Computed values

formula; symmetry; theory; conduction-band effective mass [m_0]
LiScW2O8; C2/c; r2SCAN; 3.20
UBrClF; R3m; r²SCAN+rVV10; 5.40
Ag2WTe4O12; C2/c; r2SCAN; 3.40
Sr2PtCl8; C2/m; r²SCAN+rVV10; 0.81
Tl2InMoF6; Pmmn; r²SCAN+U; 0.75
ordered Ba0.5Ca0.5Se; R3m; r²SCAN+rVV10; 0.60
C6H16N2O6P2Pb; C2/c; r²SCAN+rVV10; 2.50
Ac(OH)2Cl; Pnma; r2SCAN; 0.42
CsRb2SbSe4; I-4; r²SCAN+rVV10; 1.20
CuP4S3Br; P-1; r²SCAN+rVV10; 3.40
C13H14N2O5S; P-1; r²SCAN+rVV10; 17.00
Na2Ni2PaS4; C2/m; r2SCAN; 2.00